Simulation summary

1. Cs4Cd2SnSi in No. 38: LDA shear modulus (Hill average) 5.87 GPa, Young's modulus (Hill average) 15.66 GPa, Poisson's ratio (Hill average) 0.333, longitudinal speed of sound in a polycrystal 2.223 km/s, transverse speed of sound in a polycrystal 1.112 km/s
2. BaSrAu2Ga2Sn4 in No. 38: PET-OMat-S (machine-learned potential) shear modulus (Hill average) 17.78 GPa, Young's modulus (Hill average) 47.78 GPa, Poisson's ratio (Hill average) 0.344, longitudinal speed of sound in a polycrystal 3.113 km/s, transverse speed of sound in a polycrystal 1.518 km/s, elastic Debye temperature 170.2 K
3. BaCdAl in No. 139: PET-OMAD-S (machine-learned potential) shear modulus (Hill average) 16.68 GPa, Young's modulus (Hill average) 41.41 GPa, elastic constant C11 71.73 GPa, elastic constant C12 -8.34 GPa, elastic constant C13 19.79 GPa, elastic constant C33 35.15 GPa
4. BaCuZn3 in No. 107: PET-OMAD-S (machine-learned potential) (remark: doubtful: it relaxed to a cell whose proportions differ from the given one's by over 8%) shear modulus (Hill average) 12.09 GPa, Young's modulus (Hill average) 33.61 GPa, elastic constant C11 80.92 GPa, elastic constant C12 21.36 GPa, elastic constant C13 48.62 GPa, elastic constant C33 59.35 GPa
5. SnSb2O6 in No. 15: PBEsol (remark: doubtful: differences from other cells or methods may come from unequal k-meshes, smearings or other settings) shear modulus (Hill average) 62.72 GPa, Young's modulus (Hill average) 155.8 GPa
6. LaAuNiZn in No. 160: PET-OMat-S (machine-learned potential) shear modulus (Hill average) 25.99 GPa, Young's modulus (Hill average) 70.14 GPa, elastic constant C11 120.1 GPa, elastic constant C12 66.25 GPa, elastic constant C13 54.57 GPa, elastic constant C33 108.8 GPa
7. In2Ga2AlAs5 in No. 119: PBEsol shear modulus (Hill average) 34.32 GPa, Young's modulus (Hill average) 87.28 GPa, elastic constant C11 116.4 GPa, elastic constant C12 26.23 GPa, elastic constant C13 48.23 GPa
8. PbHg2MgTe2S2 in No. 5: r2SCAN shear modulus (Hill average) 8.61 GPa, Young's modulus (Hill average) 23.88 GPa, highest zone-centre vibration of the computed cell 330.3 cm⁻¹, Poisson's ratio (Hill average) 0.386, longitudinal speed of sound in a polycrystal 2.717 km/s, transverse speed of sound in a polycrystal 1.170 km/s
9. BaSrZnGe in No. 160: PET-OMat-S (machine-learned potential) shear modulus (Hill average) 7.60 GPa, Young's modulus (Hill average) 20.35 GPa, elastic constant C11 56.79 GPa, elastic constant C12 9.03 GPa, elastic constant C13 7.90 GPa, elastic constant C33 32.56 GPa
10. In2GaAlSb4 in No. 156: PET-OMAD-S (machine-learned potential) shear modulus (Hill average) 21.91 GPa, Young's modulus (Hill average) 56.51 GPa, elastic constant C11 74.35 GPa, elastic constant C12 32.17 GPa, elastic constant C13 25.31 GPa, elastic constant C33 88.77 GPa
11. Sc2TiMnAu8 in No. 139: PET-OMat-S (machine-learned potential) shear modulus (Hill average) 45.55 GPa, Young's modulus (Hill average) 122.0 GPa, elastic constant C11 217.9 GPa, elastic constant C12 51.58 GPa, elastic constant C13 94.40 GPa, elastic constant C33 229.9 GPa
12. HfMoSn in No. 107: PET-OMat-S (machine-learned potential) shear modulus (Hill average) 76.14 GPa, Young's modulus (Hill average) 194.0 GPa, elastic constant C11 218.4 GPa, elastic constant C12 110.6 GPa, elastic constant C13 96.03 GPa, elastic constant C33 244.6 GPa